DFT results

| crystal | symmetry | system | functional | result |
|---|---|---|---|---|
| FeMoO4F | C2/c | - | DFT-HSE06 | theoretical band gap 3.8 eV |
| lead magnesium oxide (PbMg2O4) | Fd-3m | light: lamp, lifetime: 1, gap: HSE06, bands: semilocal | HSE06, with r2SCAN's spin-orbit correction | theoretical band gap in the cell 2.14 eV |
| francium platinum antimonide (Fr2PtSb2) | Cmcm | - | DFT-r2SCAN | net moment 0.0 μB per atom |
| ordered Sc0.75Ga0.25N | R-3m | - | DFT-r2SCAN | volume 11 Å³ per atom |
| intermetallic Ti2ReIr | Cmcm | - | DFT-r2SCAN | energy of formation -0.8 eV per atom |
| BaCoGaN2 | I4/mmm | - | DFT-r2SCAN | density 5.65 g/cm³; energy above competing phases 62 meV/atom; cohesive energy 4.37 eV/atom; states at Fermi level 0.31 per eV per atom |
| potassium molybdenum oxide (K3MoO5) | I4/m | - | DFT-HSE06 | theoretical least direct gap 3.31 eV |
| gadolinium zinc oxide (Gd2Zn2O5) | C2/m | - | DFT-r2SCAN | density 7.44 g/cm³; energy above competing phases 50 meV/atom; cohesive energy 5.54 eV/atom |